Computed values

formula, symmetry, method, remark, result
CrNi2Ir, "P4/mmm, #123", r2SCAN, -, "real part of the dielectric function at 633 nm -2.0; optical dielectric constant (imaginary part, 633 nm) 43"
TiNiRh4Zn2, P4/mmm, r2SCAN, -, modulus of rigidity 89.9 GPa; elastic modulus 236 GPa; negative ratio of transverse to axial strain 0.31; mass density 10.1 g/cc; bulk modulus of elasticity 212 GPa; A^U 0.46
NH4(HF)4F, "I41/a, #88", r2SCAN+rVV10, -, principal EFG component Vzz at the N site -0.115 ×10²¹ V/m²; EFG asymmetry parameter η at the N site 0.00; magnitude of CQ(N) 0.057 MHz; highest zero-field quadrupole resonance frequency of the N nuclei 0.043 MHz
Hf10Ga3Sb3, "P-62m, #189", r2SCAN, -, intraband plasma frequency 2.57 eV; root mean square (RMS) electron velocity on the Fermi surface 3.48 ×10⁵ m/s; figure of merit ρ0λ 27.3 ×10⁻¹⁶ Ω m²; plasma frequency along the direction where it is lowest 2.23 eV; plasma frequency along the direction where it is highest 3.14 eV; ρλ along the most favorable axis 19.2 ×10⁻¹⁶ Ω m²
V3OF11, "P21, #4", r2SCAN+U+rVV10, -, avg. Bader charge (V) 2.46 e; avg. Bader charge (O) -0.80 e; avg. Bader charge (F) -0.60 e
Ba2CuZnO4, "P4/mmm, #123", r2SCAN+U, -, E_hull 78 meV atom⁻¹; mass density 5.54 g/cc
Ta7Mo, "Cmmm, #65", r2SCAN, "metallic, and in good metals electrons carry most of the heat", ratio of bulk modulus to shear modulus 3.29; P-wave velocity VP 4.30 km s⁻¹; transverse wave speed cT 2.00 km s⁻¹; mean sound velocity vm 2.25 km s⁻¹; Debye characteristic temperature 257 K; minimum lattice thermal conductivity 0.68 W/m-K
rocksalt RaO, -, r2SCAN, -, ratio of bulk modulus to shear modulus 2.09; P-wave velocity VP 3.60 km s⁻¹; transverse wave speed cT 1.94 km s⁻¹; mean sound velocity vm 2.17 km s⁻¹; Debye characteristic temperature 225 K; minimum lattice thermal conductivity 0.51 W/m-K